amorphous indium gallium zinc oxide with an atomic ratio of In:Ga:Zn = 4:2:3, O atom (bonded to 2 In and 1 Zn; 3.45 Å from the defect) at an O vacancy holding two H (charge +2; as one H on metal and a hydroxyl; the missing O was bonded to 1 In, 1 Ga and 2 Zn; nearest metals Ga at 1.8 Å, Zn at 2.1 Å, In at 2.5 Å, Zn at 2.9 Å and Zn at 3.5 Å) by DFT (r2SCAN) (remark: such values missed their lab check; a learned potential made the glass) → quadrupole coupling C_Q of ¹⁷O -4.00 MHz, field-gradient asymmetry η 0.61